Formula  Symmetry  Case  Method  Remark  Result
Sc2Co3Ga(10-10)  #194  12.9 Å thin film  PBEsol  -  electron work function 3.53 eV
MnFe3Ni2  P4mm  (110) surface, 4.0 Å film  HSE06  -  mean density of states in a window of roughly ±0.2 eV centred on EF 0.300 states/eV per atom; spin polarization near the Fermi level -12.32 %; largest single-site spin moment (m_max) 4.080 μB
ScZr2In3  #65  -  r2SCAN  -  cell parameter a 4.460 Å; unit-cell parameter b 13.41 Å; c-axis lattice parameter 4.408 Å; density 7.202 g/cm^3; mean NN distance 3.135 Å; min. internuclear distance 3.135 Å
Y3PS2  #12  -  r2SCAN  -  mean density of states in a window of roughly ±0.4 eV centred on EF 0.352 states/eV per atom
Pt2CuIn4  R-3m  -  r2SCAN  -  mean density of states in a window of roughly ±0.2 eV centred on EF 0.421 states/eV per atom
W2GaSi3  #99  -  PBEsol  -  mean density of states in a window of roughly ±0.4 eV centred on EF 0.316 states/eV per atom
HfTi2C(100)  #65  9.2 Å thin film  mBEEF  -  mean density of states in a window of roughly ±0.2 eV centred on EF 0.981 states/eV per atom
WP4(001)  #15  10.9 Å thin film  r2SCAN  -  electron work function 5.04 eV
NaICl2  R-3m  Te substituting for I, 1 in 7  HSE06  doubtful  calculated largest gap near EF 1.031 eV
Ra2ScPtO6  #225  -  HSE12s  doubtful: the cells may be in different spin or electronic states, so their differences needn't come from the stated change  mean density of states in a window of roughly ±0.4 eV centred on EF 0.545 states/eV per atom
TiAu4  #87  -  HSE06  doubtful: it includes the strain energy of another functional's geometry  formation enthalpy -0.27 eV/atom
Cd7Se5Te2  #119  neutral cadmium-on-tellurium antisite defect (Cd_Te), 28 atoms per supercell  PBEsol  doubtful: the moment doesn't fit the electron count, so bands are partly filled on this k-mesh  total spin magnetic moment of the cell 0.531 μB; largest single-site spin moment (m_max) 0.057 μB